DFT results

| crystal | system | method | remark | isotropic ¹¹⁹Sn hyperfine coupling constant A_iso [MHz] | ¹¹⁹Sn dipolar hyperfine coupling T (A∥ = a_iso + 2T) [MHz] |
|---|---|---|---|---|---|
| rutile tin(IV) oxide | Zn-for-Sn substitution adjacent to a N-for-O substitution, charge 0, spin 1/2, about C1 symmetry, nucleus: Sn with 5 O at 2.02 to 2.11 Å and 1 N at 2.16 Å, 2.16 Å from the atom with the most spin | DD-PBE0 on HSE06 geometries | the isotropic part lacks core polarization | 299 | 9.29 |